First-principles data

Within PBEsol, MoAl2 [I41/amd, no. 141] (+2% biaxial strain parallel to (001)) is found to have a density of states within about 0.4 eV of the Fermi level of 0.803 states/eV per atom.
Within BLYP, Ru3IrO8 [C2/m, no. 12] (+1.5% biaxial strain parallel to (001)) is found to have a density of states within about 0.4 eV of the Fermi level of 0.591 states/eV per atom, an energy relative to the unstrained cell of 4.611 meV/atom and a mean in-plane stress, positive in tension of 4.456 GPa.
TiV3Co4Si4 [Pm, no. 6] (+1.6% strain along [100], no Poisson relaxation) was studied in PBEsol, where its density of states within about 0.4 eV of the Fermi level equals 0.761 states/eV per atom, its energy relative to the unstrained cell equals 3.102 meV/atom and its uniaxial stress, positive in tension equals 5.273 GPa.
Fe3Co2Cu7 [P-4m2, no. 115] (pressurized to 4 GPa) was studied in PBE, where its density of states within about 0.4 eV of the Fermi level equals 0.871 states/eV per atom, its spin polarisation near the Fermi level equals -62.12 % and its largest spin moment on one atom equals 2.610 μB.
In [R-3m] was studied in r²SCAN, where its density of states within about 0.4 eV of the Fermi level equals 0.414 states/eV per atom.
ZrAu4 [Pnma, no. 62] (strained +3.38% in shear between [100] and [010]) was studied in PBE, where its density of states within about 0.4 eV of the Fermi level equals 0.336 states/eV per atom, its energy relative to the unstrained cell equals 1.807 meV/atom and its shear stress equals 0.957 GPa.
TiCo6Ge6 [P6/mmm, no. 191] was studied in PBE, where its density of states within about 0.4 eV of the Fermi level equals 0.745 states/eV per atom.
Within LDA, SnPbSi4Ge6 [C222, no. 21] is found to have a density of states within about 0.4 eV of the Fermi level of 0.084 states/eV per atom.
Within r²SCAN, GeSe2 [Pa-3, no. 205] (remark: doubtful) is found to have a density of states within about 0.4 eV of the Fermi level of 0.163 states/eV per atom.
Within PBEsol, TiTaNbN3 [C2/m] is found to have a density of states within about 0.4 eV of the Fermi level of 0.436 states/eV per atom.
Within PBE, Co2RuPtSi8 [Pmm2, no. 25] is found to have a density of states within about 0.4 eV of the Fermi level of 0.397 states/eV per atom.
RuCuAl4 [P4/nmm, no. 129] was studied in PW91, where its density of states within about 0.4 eV of the Fermi level equals 0.426 states/eV per atom.